Task: estimate the PBEsol result for PtNiAgCu5 (Pmm2) (-0.75% uniaxial strain along [001]).
Answer: largest Ag–ligand distance in the first coordination shell 2.737 Å and strain averaged over the two transverse directions 0.321 %

Q: What does PBE give for carborundum (SiC) (Imm2) (-3% biaxial strain parallel to (001))?
A: The unit-cell parameter a is 3.016 Å, the lattice constant b is 14.88 Å, the c-axis length is 4.695 Å, the mass density is 3.160 g/cm3, the average nearest-neighbor distance ⟨d_NN⟩ is 1.749 Å and the d_min(C–first shell) is 1.589 Å.
When unstrained SiC (α (mainly 6H), P63mc) is measured, the density is 3216 kg/m³ (ceramic, hot-pressed, Al-based sintering aid).

Task: estimate the PBE result for SnGeSi2O8 (P2/m).
Answer: average volume per atom 9.6 Å³/atom

Task: estimate the LDA result for Pb2SnTiO6 (Fm-3m).
Answer: average volume per atom 12.4 Å³/atom